Simulation summary

single gas-phase pair of neutral Rb and Tl atoms, Tl → Rb (at rest), vs. E_lab, classical scattering on the repulsive part of V(r), lowest state found by scalar-relativistic r2SCAN (remark: not checked against measurements) → nuclear stopping cross section per target atom at a projectile energy of 339 eV 786 eV Å², nuclear stopping cross section per target atom at a projectile energy of 1017 eV 1480 eV Å², nuclear stopping cross section per target atom at a projectile energy of 3391 eV 2810 eV Å², nuclear stopping cross section per target atom at a projectile energy of 10174 eV 4610 eV Å²
single gas-phase pair of neutral P and Ir atoms, Ir → P (at rest), vs. E_lab, classical scattering on the repulsive part of V(r), lowest state found by scalar-relativistic r2SCAN (remark: not checked against measurements) → nuclear stopping cross section per target atom at a projectile energy of 721 eV 672 eV Å², nuclear stopping cross section per target atom at a projectile energy of 2162 eV 1290 eV Å², nuclear stopping cross section per target atom at a projectile energy of 7206 eV 2300 eV Å², nuclear stopping cross section per target atom at a projectile energy of 21617 eV 3520 eV Å²
single gas-phase pair of neutral Ca and Ag atoms, Ca → Ag (at rest), vs. E_lab, classical scattering on the repulsive part of V(r), lowest state found by scalar-relativistic r2SCAN (remark: not checked against measurements) → nuclear stopping cross section per target atom at a projectile energy of 137 eV 220 eV Å², nuclear stopping cross section per target atom at a projectile energy of 411 eV 404 eV Å², nuclear stopping cross section per target atom at a projectile energy of 1372 eV 738 eV Å², nuclear stopping cross section per target atom at a projectile energy of 4115 eV 1110 eV Å²
single gas-phase pair of neutral Na and Ti atoms, Na → Ti (at rest), vs. E_lab, classical scattering on the repulsive part of V(r), lowest state found by scalar-relativistic r2SCAN (remark: not checked against measurements) → nuclear stopping cross section per target atom at a projectile energy of 148 eV 187 eV Å², nuclear stopping cross section per target atom at a projectile energy of 444 eV 291 eV Å², nuclear stopping cross section per target atom at a projectile energy of 1480 eV 448 eV Å², nuclear stopping cross section per target atom at a projectile energy of 4441 eV 582 eV Å²
single gas-phase pair of neutral V and Rb atoms, Rb → V (at rest), vs. E_lab, classical scattering on the repulsive part of V(r), lowest state found by scalar-relativistic r2SCAN (remark: not checked against measurements) → nuclear stopping cross section per target atom at a projectile energy of 268 eV 513 eV Å², nuclear stopping cross section per target atom at a projectile energy of 803 eV 932 eV Å², nuclear stopping cross section per target atom at a projectile energy of 2678 eV 1610 eV Å², nuclear stopping cross section per target atom at a projectile energy of 8033 eV 2360 eV Å²
single gas-phase pair of neutral Pd and Ag atoms, Ag → Pd (at rest), vs. E_lab, classical scattering on the repulsive part of V(r), lowest state found by scalar-relativistic r2SCAN (remark: not checked against measurements) → nuclear stopping cross section per target atom at a projectile energy of 201 eV 512 eV Å², nuclear stopping cross section per target atom at a projectile energy of 604 eV 988 eV Å², nuclear stopping cross section per target atom at a projectile energy of 2014 eV 1870 eV Å², nuclear stopping cross section per target atom at a projectile energy of 6041 eV 3100 eV Å²
single gas-phase pair of neutral Xe and Pt atoms, Xe → Pt (at rest), vs. E_lab, classical scattering on the repulsive part of V(r), lowest state found by scalar-relativistic r2SCAN (remark: not checked against measurements) → nuclear stopping cross section per target atom at a projectile energy of 167 eV 463 eV Å², nuclear stopping cross section per target atom at a projectile energy of 502 eV 932 eV Å², nuclear stopping cross section per target atom at a projectile energy of 1673 eV 1820 eV Å², nuclear stopping cross section per target atom at a projectile energy of 5019 eV 3060 eV Å²
single gas-phase pair of neutral Mn and Ge atoms, Ge → Mn (at rest), vs. E_lab, classical scattering on the repulsive part of V(r), lowest state found by scalar-relativistic r2SCAN (remark: not checked against measurements) → nuclear stopping cross section per target atom at a projectile energy of 232 eV 415 eV Å², nuclear stopping cross section per target atom at a projectile energy of 697 eV 765 eV Å², nuclear stopping cross section per target atom at a projectile energy of 2322 eV 1310 eV Å², nuclear stopping cross section per target atom at a projectile energy of 6966 eV 2010 eV Å²
single gas-phase pair of neutral B and Ir atoms, B → Ir (at rest), vs. E_lab, classical scattering on the repulsive part of V(r), lowest state found by scalar-relativistic r2SCAN (remark: not checked against measurements) → nuclear stopping cross section per target atom at a projectile energy of 106 eV 26.5 eV Å², nuclear stopping cross section per target atom at a projectile energy of 317 eV 47.8 eV Å², nuclear stopping cross section per target atom at a projectile energy of 1056 eV 77.6 eV Å², nuclear stopping cross section per target atom at a projectile energy of 3169 eV 107 eV Å²
single gas-phase pair of neutral Sb and Ba atoms, Ba → Sb (at rest), vs. E_lab, classical scattering on the repulsive part of V(r), lowest state found by scalar-relativistic r2SCAN (remark: not checked against measurements) → nuclear stopping cross section per target atom at a projectile energy of 213 eV 671 eV Å², nuclear stopping cross section per target atom at a projectile energy of 638 eV 1240 eV Å², nuclear stopping cross section per target atom at a projectile energy of 2128 eV 2280 eV Å², nuclear stopping cross section per target atom at a projectile energy of 6384 eV 3630 eV Å²
an isolated pair of neutral Be and Re atoms, lowest electronic state found, classical scattering by the repulsive part of the potential, Re striking Be at rest, by laboratory energy by scalar-relativistic r2SCAN (remark: not checked against measurements) → nuclear stopping cross section per target atom at a projectile energy of 2166 eV 450 eV Å², nuclear stopping cross section per target atom at a projectile energy of 6499 eV 763 eV Å², nuclear stopping cross section per target atom at a projectile energy of 21662 eV 1190 eV Å², nuclear stopping cross section per target atom at a projectile energy of 64985 eV 1580 eV Å²
isolated neutral Mn–Mn atom pair, lowest electronic state found, classical scattering by the repulsive part of the potential, Mn striking Mn at rest, by laboratory energy by scalar-relativistic r2SCAN (remark: not checked against measurements) → nuclear stopping cross section per target atom at a projectile energy of 200 eV 281 eV Å², nuclear stopping cross section per target atom at a projectile energy of 600 eV 535 eV Å², nuclear stopping cross section per target atom at a projectile energy of 2000 eV 994 eV Å², nuclear stopping cross section per target atom at a projectile energy of 6000 eV 1560 eV Å²
single gas-phase pair of neutral N and Fe atoms, N → Fe (at rest), vs. E_lab, classical scattering on the repulsive part of V(r), lowest state found by scalar-relativistic r2SCAN (remark: not checked against measurements) → nuclear stopping cross section per target atom at a projectile energy of 125 eV 72.9 eV Å², nuclear stopping cross section per target atom at a projectile energy of 375 eV 132 eV Å², nuclear stopping cross section per target atom at a projectile energy of 1251 eV 218 eV Å², nuclear stopping cross section per target atom at a projectile energy of 3752 eV 273 eV Å²
an isolated pair of neutral K and W atoms, lowest electronic state found, classical scattering by the repulsive part of the potential, W striking K at rest, by laboratory energy by scalar-relativistic r2SCAN (remark: not checked against measurements) → nuclear stopping cross section per target atom at a projectile energy of 570 eV 708 eV Å², nuclear stopping cross section per target atom at a projectile energy of 1711 eV 1310 eV Å², nuclear stopping cross section per target atom at a projectile energy of 5702 eV 2360 eV Å², nuclear stopping cross section per target atom at a projectile energy of 17106 eV 3680 eV Å²
single gas-phase pair of neutral He and Xe atoms, He → Xe (at rest), vs. E_lab, classical scattering on the repulsive part of V(r), lowest state found by scalar-relativistic r2SCAN (remark: this method missed its lab check on noble gases' repulsion below 80 eV) → nuclear stopping cross section per target atom at a projectile energy of 103 eV 12.1 eV Å², nuclear stopping cross section per target atom at a projectile energy of 309 eV 17.8 eV Å², nuclear stopping cross section per target atom at a projectile energy of 1030 eV 23.0 eV Å², nuclear stopping cross section per target atom at a projectile energy of 3091 eV 25.5 eV Å²
single gas-phase pair of neutral Be and Ar atoms, Be → Ar (at rest), vs. E_lab, classical scattering on the repulsive part of V(r), lowest state found by scalar-relativistic r2SCAN (remark: not checked against measurements) → nuclear stopping cross section per target atom at a projectile energy of 123 eV 72.7 eV Å², nuclear stopping cross section per target atom at a projectile energy of 368 eV 98.6 eV Å², nuclear stopping cross section per target atom at a projectile energy of 1226 eV 125 eV Å², nuclear stopping cross section per target atom at a projectile energy of 3677 eV 129 eV Å²
an isolated pair of neutral B and Zr atoms, lowest electronic state found, classical scattering by the repulsive part of the potential, B striking Zr at rest, by laboratory energy by scalar-relativistic r2SCAN (remark: not checked against measurements) → nuclear stopping cross section per target atom at a projectile energy of 112 eV 50.6 eV Å², nuclear stopping cross section per target atom at a projectile energy of 336 eV 85.4 eV Å², nuclear stopping cross section per target atom at a projectile energy of 1118 eV 127 eV Å², nuclear stopping cross section per target atom at a projectile energy of 3355 eV 160 eV Å²
single gas-phase pair of neutral He and Cl atoms, He → Cl (at rest), vs. E_lab, classical scattering on the repulsive part of V(r), lowest state found by scalar-relativistic r2SCAN (remark: not checked against measurements) → nuclear stopping cross section per target atom at a projectile energy of 111 eV 22.8 eV Å², nuclear stopping cross section per target atom at a projectile energy of 334 eV 32.6 eV Å², nuclear stopping cross section per target atom at a projectile energy of 1113 eV 36.1 eV Å², nuclear stopping cross section per target atom at a projectile energy of 3339 eV 31.3 eV Å²
single gas-phase pair of neutral F and V atoms, F → V (at rest), vs. E_lab, classical scattering on the repulsive part of V(r), lowest state found by scalar-relativistic r2SCAN (remark: not checked against measurements) → nuclear stopping cross section per target atom at a projectile energy of 137 eV 117 eV Å², nuclear stopping cross section per target atom at a projectile energy of 412 eV 203 eV Å², nuclear stopping cross section per target atom at a projectile energy of 1373 eV 335 eV Å², nuclear stopping cross section per target atom at a projectile energy of 4119 eV 424 eV Å²
single gas-phase pair of neutral Cl and Cr atoms, Cl → Cr (at rest), vs. E_lab, classical scattering on the repulsive part of V(r), lowest state found by scalar-relativistic r2SCAN (remark: not checked against measurements) → nuclear stopping cross section per target atom at a projectile energy of 168 eV 255 eV Å², nuclear stopping cross section per target atom at a projectile energy of 505 eV 453 eV Å², nuclear stopping cross section per target atom at a projectile energy of 1682 eV 747 eV Å², nuclear stopping cross section per target atom at a projectile energy of 5045 eV 1020 eV Å²
an isolated pair of neutral Ir and Pt atoms, lowest electronic state found, classical scattering by the repulsive part of the potential, Pt striking Ir at rest, by laboratory energy by scalar-relativistic r2SCAN (remark: not checked against measurements) → nuclear stopping cross section per target atom at a projectile energy of 201 eV 544 eV Å², nuclear stopping cross section per target atom at a projectile energy of 604 eV 1120 eV Å², nuclear stopping cross section per target atom at a projectile energy of 2015 eV 2270 eV Å², nuclear stopping cross section per target atom at a projectile energy of 6045 eV 4010 eV Å²
single gas-phase pair of neutral V and As atoms, V → As (at rest), vs. E_lab, classical scattering on the repulsive part of V(r), lowest state found by scalar-relativistic r2SCAN (remark: not checked against measurements) → nuclear stopping cross section per target atom at a projectile energy of 168 eV 304 eV Å², nuclear stopping cross section per target atom at a projectile energy of 504 eV 557 eV Å², nuclear stopping cross section per target atom at a projectile energy of 1680 eV 935 eV Å², nuclear stopping cross section per target atom at a projectile energy of 5040 eV 1420 eV Å²
an isolated pair of neutral Ar and Rh atoms, lowest electronic state found, classical scattering by the repulsive part of the potential, Rh striking Ar at rest, by laboratory energy by scalar-relativistic r2SCAN (remark: not checked against measurements) → nuclear stopping cross section per target atom at a projectile energy of 358 eV 553 eV Å², nuclear stopping cross section per target atom at a projectile energy of 1073 eV 1030 eV Å², nuclear stopping cross section per target atom at a projectile energy of 3576 eV 1850 eV Å², nuclear stopping cross section per target atom at a projectile energy of 10728 eV 2720 eV Å²
an isolated pair of neutral Cr and Sb atoms, lowest electronic state found, classical scattering by the repulsive part of the potential, Cr striking Sb at rest, by laboratory energy by scalar-relativistic r2SCAN (remark: not checked against measurements) → nuclear stopping cross section per target atom at a projectile energy of 143 eV 276 eV Å², nuclear stopping cross section per target atom at a projectile energy of 428 eV 507 eV Å², nuclear stopping cross section per target atom at a projectile energy of 1427 eV 875 eV Å², nuclear stopping cross section per target atom at a projectile energy of 4281 eV 1380 eV Å²
single gas-phase pair of neutral P and As atoms, P → As (at rest), vs. E_lab, classical scattering on the repulsive part of V(r), lowest state found by scalar-relativistic r2SCAN (remark: not checked against measurements) → nuclear stopping cross section per target atom at a projectile energy of 141 eV 200 eV Å², nuclear stopping cross section per target atom at a projectile energy of 424 eV 345 eV Å², nuclear stopping cross section per target atom at a projectile energy of 1413 eV 585 eV Å², nuclear stopping cross section per target atom at a projectile energy of 4240 eV 820 eV Å²
single gas-phase pair of neutral F and Sc atoms, Sc → F (at rest), vs. E_lab, classical scattering on the repulsive part of V(r), lowest state found by scalar-relativistic r2SCAN (remark: not checked against measurements) → nuclear stopping cross section per target atom at a projectile energy of 337 eV 307 eV Å², nuclear stopping cross section per target atom at a projectile energy of 1010 eV 534 eV Å², nuclear stopping cross section per target atom at a projectile energy of 3366 eV 860 eV Å², nuclear stopping cross section per target atom at a projectile energy of 10099 eV 1050 eV Å²
single gas-phase pair of neutral Ar and Hf atoms, Hf → Ar (at rest), vs. E_lab, classical scattering on the repulsive part of V(r), lowest state found by scalar-relativistic r2SCAN (remark: not checked against measurements) → nuclear stopping cross section per target atom at a projectile energy of 547 eV 704 eV Å², nuclear stopping cross section per target atom at a projectile energy of 1640 eV 1270 eV Å², nuclear stopping cross section per target atom at a projectile energy of 5468 eV 2250 eV Å², nuclear stopping cross section per target atom at a projectile energy of 16404 eV 3490 eV Å²